Simulation summary

| Formula | Symmetry | System | Functional | Remark | Result |
|---|---|---|---|---|---|
| an adlayer of (CH3)3CN on Si-terminated TaSi2(10-12) | - | 2.04 nm² cell | rev-vdW-DF2 | the surface itself rearranges; a forced packing, past saturation | work function Φ at 4.4 nm⁻² 3.53 eV; q_Bader per adsorbate (average, 4.4 nm⁻²) -1.27 e |
| bare Cu(110) | - | inhibitor layer of (dimethylamino)trimethylsilane (bound by SiMe3(NMe2) → SiC5H14N* + ½ H2), 1.08 nm² cell, 0.9 molecules per nm² | r²SCAN+rVV10 | - | electron work function 3.49 eV |
| Ru grown pseudomorphically on Pd(100) | - | 1 monolayer | r²SCAN+rVV10 | the slab's magnetism may be an artefact | WF 4.71 eV; nearest-neighbour distance between first-layer atoms and substrate Pd atoms 2.72 Å; Bader atomic charge averaged over the first layer 0.12 e; absolute Hirshfeld spin moment per atom of the top layer 2.21 μB; d-band center of the top layer relative to the Fermi level -1.18 eV |
| Ni grown pseudomorphically on Al(111) | - | 1 monolayer | r²SCAN+rVV10 | - | WF 4.52 eV; nearest-neighbour distance between first-layer atoms and substrate Al atoms 2.37 Å; absolute Hirshfeld spin moment per atom of the top layer 0.00 μB; d-band center of the top layer relative to the Fermi level -1.32 eV |
| PF3 adsorbed on Al/Ir-terminated IrAl(110) | - | 1.02 nm² cell | rev-vdW-DF2 | a forced packing, past saturation | work function Φ at 6.8 nm⁻² 4.97 eV; q_Bader per adsorbate (average, 6.8 nm⁻²) -0.01 e; work function Φ at 7.8 nm⁻² 5.04 eV; q_Bader per adsorbate (average, 7.8 nm⁻²) -0.11 e |
| Ta (tantalum) | Im-3m, No. 229 | freestanding 0.44-nm-diameter nanowire oriented along the [110] direction, 4 atoms per repeat | r²SCAN | this method missed its lab check on elements' work functions; magnetic here, unlike the bulk, perhaps spuriously | work function Φ 3.50 eV |
| clean Al(110) | - | 0.90 nm² cell | RPBE//r²SCAN+rVV10 | - | WF 4.03 eV |
| initially bare cubic TaN(100), after adsorbing 15.6 F per nm² | - | 0.77 nm² cell | r²SCAN+rVV10 | a rebuilt layer, which a real surface needn't reach; r2SCAN+rVV10's magnetism here may be an artefact; the slab may be too thin; the starting surface has a lower form | WF 5.25 eV; work function change relative to the unmodified surface 2.13 eV |
| atomic H adlayer on Si-terminated tetragonal WSi2(112) | - | 1.24 nm² cell | rev-vdW-DF2 | - | work function Φ at 0.8 nm⁻² 4.63 eV; q_Bader per adsorbate (average, 0.8 nm⁻²) -0.62 e; work function Φ at 2.4 nm⁻² 4.68 eV; q_Bader per adsorbate (average, 2.4 nm⁻²) -0.62 e; work function Φ at 4.8 nm⁻² 4.77 eV; q_Bader per adsorbate (average, 4.8 nm⁻²) -0.57 e |
| single Pd adatom on suspended graphene with a tetravacancy made by removing one C atom and its three neighbours, each of its 6 edge atoms terminated by one H | - | where it lands, in a periodic sheet of 74 atoms | r²SCAN+rVV10 | - | WF, atom side 4.21 eV |
| W(110) slab, initially bare, with O surface coverage of 21.2 atoms per square nanometre | - | 0.85 nm² cell | r²SCAN+rVV10 | a rebuilt layer, which a real surface needn't reach; this coverage is unstable against its neighbours, or a lower structure was missed; this method missed its lab check on level shifts | WF 6.16 eV; work function change relative to the unmodified surface 1.22 eV |
| Ru (ruthenium) | P6_3/mmc, No. 194 | freestanding (0001) thin film (t = 0.64 nm), 3 atomic layers, with 7.9 F atoms/nm² adsorbed in an ordered layer on the top face | RPBE on rescaled r²SCAN geometries | this method missed its lab check on elements' work functions | WF (avg. of top and bottom faces) 5.64 eV |
| Os grown pseudomorphically on Cu(100) | - | 3 monolayers | r²SCAN+rVV10 | - | WF 5.55 eV; nearest-neighbour distance between first-layer atoms and substrate Cu atoms 2.67 Å; Bader atomic charge averaged over the first layer -0.07 e; absolute Hirshfeld spin moment per atom of the top layer 0.00 μB; d-band center of the top layer relative to the Fermi level -1.92 eV |
| Rh (rhodium metal) | Fm-3m, No. 225 | freestanding (111) thin film (t = 0.22 nm), 1 atomic layer | PBEsol on rescaled r²SCAN geometries | this method missed its lab check on elements' work functions | work function Φ 5.75 eV |
| pseudomorphic Ta/MgO(100) with a clean substrate surface | - | 3 monolayers | r²SCAN+rVV10 | - | WF 4.56 eV; nearest-neighbour distance between first-layer atoms and substrate O atoms 2.28 Å; Bader atomic charge averaged over the first layer -0.12 e; absolute Hirshfeld spin moment per atom of the top layer 0.00 μB; d-band center of the top layer relative to the Fermi level 0.89 eV |
| Nb grown pseudomorphically on Ir(111) | - | 2 monolayers | r²SCAN+rVV10 | - | WF 5.27 eV; nearest-neighbour distance between first-layer atoms and substrate Ir atoms 2.75 Å; Bader atomic charge averaged over the first layer 0.49 e; absolute Hirshfeld spin moment per atom of the top layer 0.00 μB; d-band center of the top layer relative to the Fermi level 0.87 eV |